Calculated properties

Within hybrid DFT (HSE06), Sr on Hf's site next to Ta on Hf's site in HfZrO4 (Pc) (polar orthorhombic phase, Hf and Zr in alternate (001) planes, charge 0, spin 1/2, about C1 symmetry, nucleus: Ta with 7 O at 1.85 to 2.28 Å, part of the defect, 3.74 Å from the atom with the most spin) (remark: this charge is never the stable one) is found to have a Voronoi spin population of the atom of 0.000 electrons. Within DFT (r2SCAN), a Zn atom (bonded to 5 O; 3.86 Å from the defect) at interstitial H (charge -1; as H on metal; nearest metals Zn at 1.6 Å, In at 1.9 Å, Zn at 2.1 Å, Zn at 2.6 Å and Zn at 3.2 Å) in amorphous In-Zn-O with In:Zn = 1:2 (remark: not checked against measurements; a learned potential made the glass; usually not the lowest form at this charge; without the cell's charged background, about 0.2 eV higher per unit of positive charge; with the core hole its sign may differ) is found to have an initial-state Zn 1s core-level binding energy shift relative to the Zn average in the defect-free film of -0.04 eV and an initial-state Zn 1s core-level shift (CLS) from the same atom's binding energy in the pristine structure of 0.02 eV. Within rev-vdW-DF2, PtSSe (Se-Pt-S from the top) on GaS in the AbbA BaC stacking (stacking listed bottom to top, anions in uppercase, layers strained to a common in-plane lattice constant) (remark: not checked against measurements) is found to have a potential step (top vacuum minus bottom vacuum) of 586.7 mV, a wavenumber of the rigid-layer shear mode of 14.7 cm-1 and a wavenumber of the rigid-layer breathing mode of 30.0 cm-1. An O atom (bonded to 4 In; 2.99 Å from the defect) at an O vacancy with one H 3.5 Å away (charge -1; as H on metal; the missing O was bonded to 2 In and 1 Ga; the metals nearest to the vacant site are In at 1.7 Å, In at 1.8 Å, In at 2.1 Å, In at 3.0 Å and In at 3.6 Å) in amorphous InGaZnO_x (In/Ga/Zn molar ratio 4/1/1) was studied in DFT (r2SCAN) (remark: not checked against measurements; a learned potential made the glass; it may ionize in a larger cell; metals trap two of the electrons, and in HSE06 such forms are almost never as stable as charge +1; without the cell's charged background, about 0.2 eV higher per unit of positive charge; with the core hole its sign may differ), where its initial-state O 1s core-level binding energy shift relative to the O average in the defect-free film equals 0.12 eV and its initial-state O 1s core-level shift (CLS) from the same atom's binding energy in the pristine structure equals -0.07 eV. a single Mn adatom at an A step (with a square microfacet) of Os(0001) was studied in DFT (PBEsol) (remark: the same calculation in r2SCAN+rVV10 missed its lab check on barriers), where its migration barrier on the upper terrace, by hopping equals 0.239 eV, its hopping activation energy along the base of the step equals 0.754 eV, its hopping barrier for interlayer transport down the step, measured from the upper-edge site equals 0.406 eV and its additional step-edge barrier for hopping down, taken as descent saddle energy minus terrace saddle energy equals 0.256 eV. Within r2SCAN+rVV10, restructured clean m-HfO<sub>2</sub>(001) after adsorption of 11.4 HBr molecules per nm² (surface area of 1.05 nm² per cell) (remark: a rebuilt layer, which a real surface needn't reach; from a provisional projection) is found to have a H-O ICOHP (avg.), added H attached to 1 O of -8.95 eV and a mean hydrogen–oxygen bond order (ICOBI) for added hydrogen bound to 1 O of 0.73. Within G0W0@ωB97X-D3(BJ)//ωB97X-D3(BJ), gaseous HfCl(NMe2)2 (name: chlorobis(dimethylamido)hafnium) (remark: not checked against measurements) is found to have a BE of occupied level 7 (levels counted from the highest, degeneracies grouped) of 11.9 eV, a BE of occupied level 8 (levels counted from the highest, degeneracies grouped) of 12.4 eV, a BE of occupied level 9 (levels counted from the highest, degeneracies grouped) of 13.2 eV, a BE of occupied level 10 (levels counted from the highest, degeneracies grouped) of 13.5 eV, a BE of occupied level 11 (levels counted from the highest, degeneracies grouped) of 14.0 eV and a BE of occupied level 12 (levels counted from the highest, degeneracies grouped) of 15.3 eV. Hf<sub>0.5</sub>Zr<sub>0.5</sub>O<sub>2</sub> with the monoclinic P21/c structure, Zn acceptors on 3.12% of the cation sublattice, O-site vacancies (1.56%) providing charge compensation (polar-phase (001) in-plane lattice, ε<sub>∥</sub> = +2%, this phase in its lowest-energy epitaxial orientation, single quasirandom Zr<sub>16</sub>Hf<sub>15</sub>ZnO<sub>63</sub> supercell) was studied in HSE06 on r2SCAN+rVV10 geometries (remark: not checked against measurements), where its energy of the highest filled state with respect to the polar Pca2_1 film's, with the anions as the alignment reference equals -0.02 eV and its conduction band edge relative to that of the polar Pca21 film, with levels aligned at the anions equals 0.28 eV.